Computed values

ωB97X-D3(BJ) run on product complex of the gas-phase ligand exchange Rh(acac)(cod) + SiH(CH3)3 → RhH(cod) + Si(CH3)3(OC(CH3)(CHC(CH3)(O))), singlet; acac: acetylacetonate, cod: 1,5-cyclooctadiene finished: Si-O distance (bond that the reaction forms) = 1.67 Å, Si-O Mayer bond order (bond that the reaction forms) = 1.01